Computed values

DFT (r2SCAN) predicts that Pt5ZnGa2 (Cmmm) has an upper d-band edge (occupied states) of -1.30 eV.
DFT (r2SCAN) gives Pd4Se (P-421c, no. 114) an upper d-band edge (occupied states) of -0.87 eV.
DFT (r2SCAN) predicts that NaPt6Ge4 (P-6m2) has an upper d-band edge (occupied states) of -1.90 eV.
DFT (r2SCAN) gives CuPt2Zr (P4/mmm, no. 123) an upper d-band edge (occupied states) of -0.68 eV.